{"formula": "atomic Cl adsorbed on α-cristobalite SiO2(101) with 4.9 Cl per nm²", "case": "θ = 0.61 nm⁻²", "xc": "r2SCAN+rVV10", "shortest bond from adsorbate Cl to surface Cl [Å]": 2.77}
{"formula": "hydrogen transfer from CH2CHC* to the Sc/Si-terminated ScSi(010) surface (c < a < b axis convention) to give CHCHC* and H*", "xc": "rev-vdW-DF2", "remark": "not checked against measurements", "reaction energy (each species adsorbed separately) [eV]": -0.19}